First-principles data

## gas-phase reaction GeCl2(NMe2)2 → GeCl2(NMe2) + NMe2
ωB97M(2)//PBE0-D3(BJ) results
remark: not checked against measurements
ΔH_diss(298 K) of the bond: 308.5 kJ/mol

## Σ55 (756)[11-2] symmetric tilt grain boundary in fcc Rh
r2SCAN + Landauer transport results
remark: this method missed its lab check
area-normalized resistance: 0.295 fΩ m²
average reflection probability R: 39.7 %
G/A (Landauer): 1.343 ×10¹⁵ S/m²

## wurtzite AlN with oxygen substituted on 6.25% of anion sites and a compensating cation-vacancy concentration of 2.08% of cation sites, (0001) film at 0% biaxial strain, Al47N45O3 cell, single domain
DFT-LDA results
remark: not checked against measurements
e33: 1.61 C m⁻²
e31: -0.72 C m⁻²
e15: -0.37 C m⁻²
clamped-film piezoelectric coefficient e31,f: -1.22 C m⁻²

## Ga2O3 in the amorphous phase, Ga atom (bonded to 4 O; 2.69 Å from the defect) at interstitial H (charge +1; as a hydroxyl; nearest metals Ga at 2.4 Å, Ga at 2.5 Å, Ga at 2.6 Å, Ga at 2.6 Å and Ga at 2.7 Å)
LAK on r2SCAN geometries results
remark: such values missed their lab check; a learned potential made the glass
⁷¹Ga NMR quadrupolar coupling parameter C_Q: 11.5 MHz

## OSG (SiCOH) with one methyl group per three Si atoms (modeled as Si30C10O55H30), one Cl2 molecule, most stable location in one simulation box, center-to-nearest-atom distance in undisturbed glass: 2.81 Å, shortest contact: Cl···H 2.78 Å
r2SCAN+rVV10 results
remark: not checked against measurements; the glass is a bond-switching model
solution energy E_sol (gas-phase reference, negative = bound): -0.58 eV
zero-point vibrational energy (ZPVE) correction to the solution energy: 0.02 eV

## GaEt3 adsorbed on Si(111), with one H on each top Si atom, not dissociated, surface concentration 0.87E14 cm-2
rev-vdW-DF2//r2SCAN+rVV10 results
remark: not checked against measurements
energy of adsorption, negative when adsorption is favorable: -0.55 eV

## the gas-phase ion-pair formation e⁻ + SiCpF3 → SiCpF2⁺ (rearranged) + F⁻ + e⁻
B2GP-PLYP-D3(BJ)//ωB97X-D3(BJ) results
remark: not checked against measurements
0 K thermochemical threshold energy: 10.20 eV

## α-cristobalite SiO2(101) with 4.9 single silanols per nm², reaction O-ZrCl3* + NH3 → O-ZrCl2(NH2)* + HCl (co-reactant's ligand exchange; following O-H* + ZrCl4 → O-ZrCl3* + HCl; the grafted Zr is bonded to one O and one OH of the surface), 1.63 nm² cell
r2SCAN+rVV10 results
transition-state interatomic distance of the H–Cl bond made in the reaction: 1.41 angstrom
transition-state interatomic distance of the Zr–N bond made in the reaction: 2.09 angstrom
d(N–H) at the TS (bond cleaved): 1.55 angstrom
d(Zr–Cl) at the TS (bond cleaved): 3.58 angstrom
ν_i(TS), lower bound: 94 1/cm

## isolated K⁰–Sb⁰ atom pair, lowest state found, referenced to the free atoms
scalar-relativistic Hartree-Fock results
remark: not checked against measurements
interatomic potential at 0.6 Å: 1015.7 eV
interatomic potential at 0.7 Å: 603.4 eV
interatomic potential at 0.8 Å: 379.5 eV
interatomic potential at 0.9 Å: 251.9 eV
interatomic potential at 1 Å: 173.1 eV
interatomic potential at 1.1 Å: 120.8 eV

## Al3Ni5 (No. 65), no deviation from stoichiometry, axial ratio b/a greater than 1
r2SCAN + transition-state theory with r2SCAN vibrations results
remark: this method missed its lab check on diffusion in compounds; a lower path may exist
activation energy for net-transport (not tracer) diffusion of Ni along the b axis at 300 °C: 2.51 eV
log10 of the mass-transport (non-tracer) diffusion coefficient of Ni along the b axis in cm²/s at 100 °C: -35.4
log10 of the mass-transport (non-tracer) diffusion coefficient of Ni along the b axis in cm²/s at 300 °C: -23.6
log10 of the mass-transport (non-tracer) diffusion coefficient of Ni along the b axis in cm²/s at 400 °C: -20.3
pre-exponential factor of the net-transport (non-tracer) diffusion coefficient of Ni along the b axis: 0.03 cm²/s
ΔV* for Ni diffusion ∥ b (net transport, not tracer): 0.77 atomic volumes

## an extra Ni atom in amorphous CaMgSi2O6, charge -1, Fermi level at mid-gap, mean over cells' lowest sites
DFT (r2SCAN) results
remark: not checked against measurements; a learned potential made the glass
solution energy with bulk nickel as the reference state: 3.68 eV
solution energy (atomic Ni reference): -0.91 eV

## w-AlN:In with In at 16.7% of cation sites, filling adjacent (0001) cation layers successively, mechanically free, Al40In8N48 cell, homogeneous polarity inversion along the layered hexagonal pathway
DFT (PBEsol) results
remark: the same calculation in r2SCAN+rVV10 missed its lab check; real films switch at far lower fields
ideal coercive field from the steepest point of the switching energy profile, forward: 32.2 MV/cm
intrinsic coercive field from the maximum slope of the switching path, backward: 32.6 MV/cm